r2SCAN+rVV10 gives ZrO₂:Sn (6.25 cat%) in the monoclinic P21/c phase (film constrained in plane to the (111) net of the polar phase, biaxially strained by +2%, own lowest-energy orientation, alloy modeled by one Zr₃₀Sn₂O₆₄ SQS) an average transverse effective charge Z*T of Sn of 4.62 e, an average transverse effective charge Z*T of Zr of 5.31 e and an average transverse effective charge Z*T of O of -2.63 e.
r2SCAN+rVV10 gives Hf₀.₅Zr₀.₅O₂:Sn (6.25 cat%) in the monoclinic P21/c phase (film constrained in plane to the (111) net of the polar phase, biaxially strained by +2%, own lowest-energy orientation, alloy modeled by one Hf₁₅Zr₁₅Sn₂O₆₄ SQS) an average transverse effective charge Z*T of Sn of 4.58 e, an average transverse effective charge Z*T of Hf of 5.19 e, an average transverse effective charge Z*T of Zr of 5.26 e and an average transverse effective charge Z*T of O of -2.59 e.